Computed values

HSE06 run on GaTa3O9 (space group Pmma, #51) finished: theoretical E_g = 4.31 eV
DD-RSH-CAM with spin-orbit coupling run on Ca2Hf7O16 (space group R-3, #148) finished: theoretical E_g = 7.10 eV